Simulation summary

Calculations on a (001)-oriented tetragonal AgCuPSe4 surface (I-4, No. 82) (top layer 2 Se, then AgCu) with r2SCAN+rVV10 yield a WF of 5.36 eV.
With r2SCAN+rVV10 with HSE06 band edges, we obtain for La on Hg's site in MgHg3S4 (P-43m) (in the growth that favours it most) a defect formation energy ΔH_D,q (q = +1, E_F = E_V) of 0.10 eV and a defect formation energy ΔH_D,q (q = 0, E_F = E_V) of 1.46 eV.
With r2SCAN, we obtain for a (110)-oriented orthorhombic Ca2MnGaO5 surface (Ima2, No. 46) (top layer half a layer of Mn, then CaO) a WF of 3.29 eV.
Calculations on the (001) surface of Cs2GaH3P4O14 (P21/c) (ending in O over H) with r2SCAN yield a directionally averaged tensile surface stress of 0.2 N/m.
With r2SCAN+rVV10, we obtain for a neutral missing S atom in rhombohedral Bi3ScS6 (R-3, No. 148) (Wyckoff position 18f (0.03, 0.19, 0.88), in the S-rich limit) an unrelaxed defect formation energy of 2.90 eV and a net magnetic moment change Δμ of 0.0 μB.
With HSE06, we obtain for a (10-1)-oriented monoclinic Tm(OH)2Cl surface (P2_1/m, No. 11) (top layer O, then H, from the bulk band edges) (remark: 4f levels left out) a conduction band minimum below the vacuum level of 1.04 eV.
With r2SCAN+U, we obtain for the (111) surface of ZnMo2O4 (Fd-3m) (ending in half a plane of Mo over Zn) an atom-projected moment m of the Mo atoms closest to the surface of 2.06 μB.
Calculations on a (103)-oriented tetragonal Y2FeAl4Ge2 surface (I4/mmm, No. 139) (top layer Y, then Al) with r2SCAN yield a surface energy γ of 1.65 J/m².